Simulation summary

compound	symmetry	case	functional	remark	substitution energy [eV]
1T-tin disulfide	-	Pt atom occupying a Sn lattice site, 1 in 9	rVV10	-	-0.16
CuBS2	I-42d, no. 122	Ga atom occupying a B lattice site, 1 in 10	DFT-PBEsol	-	-0.30
rock-salt TaC	Fm-3m	Si substituting for C, 1 in 27	r2SCAN+D3(BJ)-ATM	doubtful: it includes the strain energy of another functional's geometry	3.94
γ-yttrium disilicate	P21/c, no. 14	Ge atom occupying a Si lattice site, 1 in 8	DFT-HSE06	-	3.77
AlLa3MgS7	P63, no. 173	Se atom occupying a S lattice site (site 3 of 3), 1 in 14	DFT-r2SCAN	-	0.45
Mo3NbSe6Te2	P1, no. 1	Bi atom occupying a Te lattice site (next to 1 Mo and 2 Nb), 1 in 4	rev-vdW-DF2	doubtful: it includes the strain energy of another functional's geometry	0.85
CrCoMgS4	Imma, no. 74	Al atom occupying a Cr lattice site, 1 in 4	DFT-r2SCAN	-	-0.57
Ti2Ni2Ag	P4/mbm	Ta substituting for Ti, 1 in 12	DFT (LDA)	doubtful: it includes the strain energy of another functional's geometry	0.61